Calculated properties

[r²SCAN+U] AgCu6Mo5O24V in P1: mean Bader charge (Ag) = 0.81 e, mean Bader charge (Cu) = 1.34 e, mean Bader charge (V) = 2.28 e, mean Bader charge (Mo) = 2.78 e, mean Bader charge (O) = -1.04 e
[r²SCAN] MgPt2Sc2Y in P-3m1: mean Bader basin volume (Y) = 16.6 Å³, mean Bader basin volume (Sc) = 11.7 Å³, mean Bader basin volume (Mg) = 7.0 Å³, mean Bader basin volume (Pt) = 37.8 Å³